{"formula": "amorphous GeS2", "case": "reaction Ge-S + HBr → Ge-Br + H-S of one molecule with one Ge-S bond, lowest found in a search over such bonds", "xc": "r2SCAN on r2SCAN+rVV10 geometries", "remark": "barely checked against measurements; a learned potential made the glass; probably about 0.2 eV too low, to judge by coupled cluster on molecules; the molecule may have easier ways to react", "relative TS energy ΔETS (w.r.t. the gas-phase reactant and guest-free glass) [eV]": 0.16}
{"formula": "hydroxylated bixbyite Y2O3(111), with 3.1 bridging OH per nm²", "case": "reaction O-H* + WF6 → O-WF5* + HF (first ligand exchange), 1.94 nm² cell", "xc": "HSE06-D3(BJ)//r2SCAN+rVV10", "remark": "r2SCAN+rVV10 missed its lab check on barriers; a higher saddle may lie on the way; other bonds change too", "ΔETS with reactants at infinite separation as reference [eV]": -1.73, "reverse reaction barrier relative to the adsorbed product state [eV]": 1.68}
{"formula": "hybrid organosilica glass (SiCOH) with CH2 substituted for one in four bridging oxygens (simulation cell Si32C16O48H32)", "case": "reaction Si-O + H2S → Si-SH + H-O of one molecule with one Si-O bond, lowest identified by screening such bonds", "xc": "r2SCAN on r2SCAN+rVV10 geometries", "remark": "barely checked against measurements; the glass is a bond-switching model; probably about 0.2 eV too low, to judge by coupled cluster on molecules", "relative TS energy ΔETS (w.r.t. the gas-phase reactant and guest-free glass) [eV]": 1.74}
{"formula": "a-Si:H with 10 at.% H (H12Si108 model)", "case": "reaction Si-Si + CH3OH → Si-OCH3 + H-Si of one molecule with one Si-Si bond, site-averaged over 3 representative bonds", "xc": "r2SCAN+rVV10", "remark": "barely checked against measurements; a learned potential made the glass; some cells of the glass have a lower form; probably about 0.2 eV too low, to judge by coupled cluster on molecules; many such bonds gave no path; at some sites the attacked bond doesn't fully break; at some sites a higher saddle may lie on the way", "relative TS energy ΔETS (w.r.t. the gas-phase reactant and guest-free glass) [eV]": 2.81}
{"formula": "amorphous SiOₓ with x = 1.75 (modelled as Si40O70)", "case": "reaction Si-Si + NH3 → Si-NH2 + H-Si of one molecule with one Si-Si bond, at one 2.32 Å bond picked as typical, with the attacked Si bonded to 3 O and 1 Si, and the leaving Si to 2 O and 2 Si at angles of 106°, 106° and 117° to the bond", "xc": "r2SCAN+rVV10", "remark": "barely checked against measurements; the glass is a bond-switching model; probably about 0.2 eV too low, to judge by coupled cluster on molecules; the search may have missed a lower form", "relative TS energy ΔETS (w.r.t. the gas-phase reactant and guest-free glass) [eV]": 2.80}
{"formula": "GeSe glass", "case": "reaction Ge-Ge + H2 → Ge-H + H-Ge of one molecule with one Ge-Ge bond, at one 2.52 Å bond picked as typical, with the attacked Ge bonded to 4 Ge, and the leaving Ge to 2 Se and 2 Ge at angles of 85°, 114° and 120° to the bond", "xc": "r2SCAN on r2SCAN+rVV10 geometries", "remark": "barely checked against measurements; a learned potential made the glass; other bonds change too; probably about 0.2 eV too low, to judge by coupled cluster on molecules; the highest of 3 saddles", "relative TS energy ΔETS (w.r.t. the gas-phase reactant and guest-free glass) [eV]": 1.48, "activation barrier ΔE‡ referenced to the molecule's most stable precursor state at the bond [eV]": 1.23}
{"formula": "LaAlO3 glass", "case": "reaction La-O + H2 → La-H + H-O of one molecule with one La-O bond, at one 2.22 Å bond selected for low product energy, attacked La coordinated by 6 O, leaving O by 3 La, La–O–La angles of 118° and 127° to the breaking bond", "xc": "PBE0-D3(BJ) on r2SCAN+rVV10 geometries", "remark": "barely checked against measurements; a learned potential made the glass; probably about 0.2 eV too low, to judge by coupled cluster on molecules; the search is unsure in glasses with a metal; the attacked bond doesn't fully break", "relative TS energy ΔETS (w.r.t. the gas-phase reactant and guest-free glass) [eV]": 0.46, "activation barrier ΔE‡ referenced to the molecule's most stable precursor state at the bond [eV]": 0.47}
{"formula": "amorphous SiO2 of low density", "case": "reaction Si-O + NH3 → Si-NH2 + H-O of one molecule with one Si-O bond, at one 1.63 Å bond picked for a low transition state, with the attacked Si bonded to 4 O, and the leaving O to 2 Si at an angle of 125° to the bond", "xc": "r2SCAN on r2SCAN+rVV10 geometries", "remark": "barely checked against measurements; the glass is a bond-switching model; probably about 0.2 eV too low, to judge by coupled cluster on molecules", "relative TS energy ΔETS (w.r.t. the gas-phase reactant and guest-free glass) [eV]": 0.83, "activation barrier ΔE‡ referenced to the molecule's most stable precursor state at the bond [eV]": 1.48}
{"formula": "β-Si3N4(0001) (NH2: 6.0 nm⁻², NH: 6.0 nm⁻²)", "case": "etch step (*N)2(*NH)Ge(NH2) + HCl(g) → (*N)2(*NH)GeCl + NH3(g) (HCl replacing NH2; Ge in place of the reacting Si atom), supercell cross-section 1.50 nm²", "xc": "r2SCAN+rVV10", "remark": "this method missed its lab check on barriers; a higher saddle may lie on the way; the saddle covers only a later part of the step", "saddle-point energy relative to the separated-reactant asymptote [eV]": 0.17}
{"formula": "InGaZnO4 glass", "case": "reaction Zn-O + H2S → Zn-SH + H-O of one molecule with one Zn-O bond, one representative 1.92 Å Zn–O bond, attacked Zn bonded to 4 O, leaving O bonded to 1 Ga, 1 Zn and 1 In at 110° and 113° to the bond", "xc": "PBE0-D3(BJ) on r2SCAN+rVV10 geometries", "remark": "barely checked against measurements; a learned potential made the glass; other bonds change too; probably about 0.2 eV too low, to judge by coupled cluster on molecules; the search is unsure in glasses with a metal", "relative TS energy ΔETS (w.r.t. the gas-phase reactant and guest-free glass) [eV]": 4.01, "activation barrier ΔE‡ referenced to the molecule's most stable precursor state at the bond [eV]": 0.31}
{"formula": "non-crystalline SiC hydrogenated to 42 at.% H (cell formula Si40C44H60)", "case": "reaction Si-Si + H2S → Si-SH + H-Si of one molecule with one Si-Si bond, lowest identified by screening such bonds", "xc": "r2SCAN on r2SCAN+rVV10 geometries", "remark": "barely checked against measurements; the glass is a bond-switching model; probably about 0.2 eV too low, to judge by coupled cluster on molecules", "relative TS energy ΔETS (w.r.t. the gas-phase reactant and guest-free glass) [eV]": 1.25}
{"formula": "hydroxylated hexagonal La2O3(0001), with 10.0 OH per nm²", "case": "reaction O-H* + TaCl5 → O-TaCl4* + HCl (first ligand exchange), 1.20 nm² cell", "xc": "r2SCAN+rVV10", "remark": "this method missed its lab check on barriers; a higher saddle may lie on the way; the saddle covers only a later part of the step; the saddle may be that of another motion", "ΔETS with reactants at infinite separation as reference [eV]": -2.50}